Calculated properties

formula  space group  theory  density of states within about 0.2 eV of the Fermi energy [states/eV per atom]
barium niobium sulfide BaNbS3  No. 194  GGA-PBEsol  0.333
Na-Mg-Cd compound Na2MgCd  No. 194  vdW-DF-cx  0.503